First-principles data

r2SCAN+rVV10 run on CsZr2F9 (space group I4/mcm) finished: net magnetic moment = 0.00 μB per atom
r2SCAN+rVV10 run on PbSn6GeS8 (space group R3) finished: net magnetic moment = 0.00 μB per atom
r2SCAN+rVV10 run on Cr9Te (space group P4/mmm) (remark: the magnetic order is undecided) finished: net magnetic moment = 0.40 μB per atom
r2SCAN run on Cr2MnGe (space group P-42m) (remark: the magnetic order is undecided) finished: net magnetic moment = 0.06 μB per atom
r2SCAN run on HfTi2Ge3F18 (space group P-1) finished: net magnetic moment = 0.00 μB per atom
r2SCAN run on Lu6Mo2CrFe9 (space group P-3m1) finished: net magnetic moment = 0.18 μB per atom
r2SCAN run on Sr2AlIrS5 (space group Cmcm) finished: net magnetic moment = 0.00 μB per atom
r2SCAN run on DyFe4Si2 (space group Pnnm) (remark: 4f moments left out) finished: net magnetic moment = 1.31 μB per atom
r2SCAN run on LaLuGa2O6 (space group C2/c) finished: net magnetic moment = 0.00 μB per atom
HSE06 run on PrCuO3 (space group R-3c) (remark: 4f moments left out) finished: net magnetic moment = 0.00 μB per atom
r2SCAN run on KTa50Te10 (space group I4/m) finished: net magnetic moment = 0.00 μB per atom
r2SCAN run on Hf4CrFeAl6 (space group P-3m1) finished: net magnetic moment = 0.07 μB per atom
r2SCAN run on cubic perovskite cesium tin bromide finished: net magnetic moment = 0.00 μB per atom
r2SCAN+rVV10 run on Ru2SeS3 (space group R-3) finished: net magnetic moment = 0.00 μB per atom
r2SCAN run on In2Al (space group P4/mbm) finished: net magnetic moment = 0.00 μB per atom
r2SCAN+rVV10 run on ZrAs2O5 (space group Pbcn) finished: net magnetic moment = 0.00 μB per atom
r2SCAN run on Mn2PtO6 (space group P42/mnm) finished: net magnetic moment = 0.00 μB per atom
r2SCAN run on CoSnGe (space group P4/nmm) finished: net magnetic moment = 0.00 μB per atom
r2SCAN run on Ta6Ni7Sn7 (space group R3) finished: net magnetic moment = 0.00 μB per atom
r2SCAN+U+rVV10 run on AlTiS3 (space group I41/amd) finished: net magnetic moment = 0.00 μB per atom
r2SCAN run on Ba4Mn2Ta2O11F (space group P42/mmc) finished: net magnetic moment = 0.00 μB per atom
r2SCAN run on SrSc2TiS6 (space group C2/m) finished: net magnetic moment = 0.00 μB per atom
r2SCAN run on Sr2Ga2Ta2O9 (space group P-3m1) finished: net magnetic moment = 0.00 μB per atom
r2SCAN+rVV10 run on Au2Sb (space group P21/m) finished: net magnetic moment = 0.00 μB per atom